| Crystal | Method | Shear modulus μ [GPa] | Elastic modulus (E) [GPa] |
|---|---|---|---|
| β-MnTe₂O₅ | r2SCAN+U | 29 | 74 |